compound; space group; method; remark; formation energy per atom [eV per atom]
La4RhIn; C2/c; HSE06; doubtful: it includes the strain energy of another functional's geometry; -0.54
Ca3Y3P3Te2S; Cm; MACE-MPA-0 (machine-learned potential); -; -1.61
Fe12Ga3Ge; Imm2, no. 44; PBEsol; -; -0.13
AgInPtSc; F-43m, no. 216; r2SCAN+SOC; doubtful: it includes the strain energy of another functional's geometry; -0.70
HfIr3MoTi3; C2/c, no. 15; MACE-MPA-0 (machine-learned potential); -; -0.76
AgAl6Cu3Sc2; P-6m2, no. 187; PET-OMAD-S (machine-learned potential); -; -0.32
titanium diselenide (TiSe2); P63/mmc, no. 194; LDA; doubtful: it includes the strain energy of another functional's geometry; -1.13
niobium tetratelluride (NbTe4); P4/mcc, no. 124; LDA; doubtful: it includes the strain energy of another functional's geometry; -0.32
KGaSe2; C2/c; r²SCAN; -; -1.10
Li3NaO8Ru4; C2/m, no. 12; MACE-MPA-0 (machine-learned potential); -; -1.23
BaS4Ti; C2/c, no. 15; PET-MAD-S 1.6+D3(BJ) (machine-learned potential); -; -1.63
Br2LiRb; Immm, no. 71; r²SCAN; -; -1.96